Computed values

Compound, Space group, Case, Method, Remark, Result
Cd2SeTe, No. 160, ε_biax = +1.5% in the (0001) plane, PET-OMat-S (machine-learned potential), -, "energy relative to the unstrained cell 3.223 meV/atom; mean in-plane stress, positive in tension 1.028 GPa"
Cu2GaAlO4, P-3m1, -, LDA+U, -, mean electron effective mass 0.51 electron masses
Ta2NbCo9, No. 164, -, rSCAN, doubtful: it includes the strain energy of another functional's geometry, formation energy -0.05 eV per atom
Cd2SO4, P2/c, -, GGA-PBE, -, formation energy -1.15 eV per atom
InAgSi2O6, No. 121, under 12 GPa pressure, GW (G₀W₀@PBEsol), -, calculated smallest direct gap 2.909 eV
PrYAl4, No. 216, "+2% biaxial strain in (001), no Poisson relaxation", GGA-PBE, doubtful, energy relative to the unstrained cell 8.907 meV/atom
In2Ga3AlAs6, No. 1, -, r²SCAN, -, volume 24.6 Å³ per atom
Cd3SeTe2, Imm2, -, r2SCAN+rVV10, -, hole mass (harmonic mean over directions) 0.211 m_e
YSc2In2N5, No. 44, ε_biax = -1% in the (001) plane, DFT-LDA, -, lowest optical phonon at the zone centre (negative if imaginary) 102.8 cm⁻¹
ZrTi3O8, No. 71, "+2% biaxial strain in (001), no Poisson relaxation", GGA-PBEsol, -, mean electron effective mass 1.01 electron masses
Ge2Bi2Te5, No. 8, -, HSE06@PBE, -, calculated band gap 0.41 eV
L21 Ru2FeSi, -, -, GGA-PBEsol, -, formation energy -0.36 eV per atom